{"formula": "chlorinated monoclinic HfO2(-111), with 2.3 terminal Cl and 6.9 bridging Cl per nm²", "case": "recoil ejection of Cl from the surface, kick 25° from the outward normal at a random open azimuth to the Cl atom, which has 1 Cl-Hf bond to the surface and is outermost, 1.31 nm² cell at 0 K, one trajectory after a recoil of 6.091 eV", "xc": "r2SCAN molecular dynamics", "remark": "the fragment may still share charge with the slab where its flight was stopped", "force pulling the Cl atom back toward the surface at 10.93 fs [eV/Å]": 2.09, "force pulling the Cl atom back toward the surface at 21.52 fs [eV/Å]": 1.81, "force pulling the Cl atom back toward the surface at 35.42 fs [eV/Å]": 1.33, "force pulling the Cl atom back toward the surface at 48.72 fs [eV/Å]": 0.99, "force pulling the Cl atom back toward the surface at 65.76 fs [eV/Å]": 0.59, "force pulling the Cl atom back toward the surface at 83.97 fs [eV/Å]": 0.33}
{"formula": "(001) superlattice composed of the perovskites SrTiO3 and SrHfO3", "case": "1 and 1 cation planes in turn, stress-free, space group Pc, pseudocubic axes a ≤ b, single domain at 0 K and fixed strain", "xc": "LDA", "remark": "the same calculation in r2SCAN+rVV10 missed its lab check; the cell is polar, so this may be a frozen ferroelectric's response; its symmetry isn't settled; omits the quantum motion that keeps real SrTiO3 non-polar", "relative permittivity perpendicular to the layers, evaluated between ±1 MV/cm": 46.9, "polarization induced by 1 MV/cm (normal to the layers, in the stiffer sense) [μC/cm²]": 4.03, "energy density stored at 1 MV/cm (normal to the layers, in the stiffer sense) [J/cm³]": 2.01, "polarization induced by 1 MV/cm (normal to the layers, in the softer sense) [μC/cm²]": 4.09, "energy density stored at 1 MV/cm (normal to the layers, in the softer sense) [J/cm³]": 2.04}
{"formula": "diamond cubic Si", "sg": "Fd-3m, cubic", "case": "As(Si)–Zn(Si), charge +1, spin 1, about C3v symmetry, nucleus: Si with 3 Si at 2.33 to 2.35 Å and 1 Zn at 2.44 Å, 2.44 Å from the atom with the most spin, mean of 3 alike", "xc": "PBEsol on HSE06 geometries", "remark": "the ground state is unsure; probably depends on the cell's size; the isotropic part lacks core polarization", "Si-29 contact hyperfine constant [MHz]": -19.5, "anisotropic ²⁹Si hyperfine constant b (A∥ = a + 2b) [MHz]": -8.10}
{"formula": "gaseous ReI4", "case": "name: rhenium tetraiodide", "xc": "r2SCAN-D4//ωB97X-D3(BJ)", "electronic energy difference E(doublet) − E(quartet) [eV]": 0.16}
{"formula": "4H-SiC", "case": "C(i)–C(i), 4H polytype, charge +2, Cs symmetry, local vibrational mode: the highest of 4, shared by the defect's C and C", "xc": "r²SCAN", "ω_harm [cm^-1]": 1834, "harmonic wavenumber for ¹²C → ¹³C isotopic substitution at both C sites of the defect [cm^-1]": 1770, "ω_harm (¹²C → ¹³C at one C 1.36 Å from defect C) [cm^-1]": 1828}
{"formula": "monoclinic indium gallium zinc oxide (InGaZnO4)", "sg": "P2/m, monoclinic", "case": "Al(Ga)–O(i), Ga and Zn ordered in rows, charge +1, spin 1/2, about Cs symmetry, nucleus: In with 6 O at 2.09 to 2.27 Å, 3.01 Å from the atom with the most spin, mean of 2 alike", "xc": "HSE06", "¹¹⁵In nuclear quadrupole coupling constant [MHz]": 187, "asymmetry parameter η": 0.69, "spin-up minus spin-down electron count in the atom's Voronoi cell [electrons]": 0.004, "s-projected spin magnetization within the atom's PAW sphere [electrons]": -0.003, "d-orbital spin population in the atom's PAW sphere [electrons]": 0.007}
{"formula": "zinc-blende InP", "sg": "F-43m", "case": "vacancy of P, net spin 1 μB at charge 0 and 0 μB at charge -1", "xc": "HSE06", "remark": "one charge is never the lowest (negative U)", "configuration coordinate displacement ΔQ for the 0/-1 transition [amu^½ Å]": 5.88, "maximum atomic displacement between charge states 0 and -1 [Å]": 0.24}
{"formula": "wurtzite GaN", "sg": "P63mc, hexagonal", "case": "Sc(Ga)–H(i), net magnetization 1 μB (q = 0), 0 μB (q = -1)", "xc": "HSE06", "remark": "one charge is never the lowest (negative U); the pair isn't bound at some charges; such values missed their lab check", "photoluminescence linewidth at 0 K for recombination of a valence-band hole with the defect in charge state -1 [eV]": 0.42}